SevenNet-0 (machine-learned potential) gives neutral Vac_O (site 2 of 4) in RbEuS2O8 (C2/c) (supercell size: 48 atoms, reference: pure elements) a defect formation enthalpy ΔHf of 2.2 eV.